β-Gd2B4O9 by r2SCAN (on a learned potential's structures, which DFT didn't relax again where its forces were small, with any size correction from that potential's own relaxations) (remark: here with no correction for the supercell's size) -> 3D O vacancy migration barrier 2.10 eV
Hf2TiO6 in Pbcn, ion: O, by: vacancy, directions: 3 by r2SCAN (on a learned potential's structures, which DFT didn't relax again where its forces were small, with any size correction from that potential's own relaxations) (remark: here with no correction for the supercell's size) -> 3D O vacancy migration barrier 0.94 eV
Sn3Mg2O8 in P6_3mc by r2SCAN (on a learned potential's structures, which DFT didn't relax again where its forces were small, with any size correction from that potential's own relaxations) (remark: here with no correction for the supercell's size) -> 3D O vacancy migration barrier 1.75 eV
orthorhombic FeLuO3 in Pnma by r2SCAN+U (on a learned potential's structures, which DFT didn't relax again where its forces were small, with any size correction from that potential's own relaxations) (remark: here with no correction for the supercell's size) -> 3D O vacancy migration barrier 0.76 eV
TaBO4 in I4_1/amd by r2SCAN (on a learned potential's structures, which DFT didn't relax again where its forces were small, with any size correction from that potential's own relaxations) (remark: here with no correction for the supercell's size) -> 3D O vacancy migration barrier 2.22 eV
M-Ta3LiO8 by r2SCAN (on a learned potential's structures, which DFT didn't relax again where its forces were small, with any size correction from that potential's own relaxations) (remark: here with no correction for the supercell's size) -> 3D O vacancy migration barrier 1.63 eV
Ba2HfTiO6 in P4mm by r2SCAN (on a learned potential's structures, which DFT didn't relax again where its forces were small, with any size correction from that potential's own relaxations) -> 3D O vacancy migration barrier 1.68 eV
GaTiTaO6 in P42nm by r2SCAN (on a learned potential's structures, which DFT didn't relax again where its forces were small, with any size correction from that potential's own relaxations) -> 3D O vacancy migration barrier 1.40 eV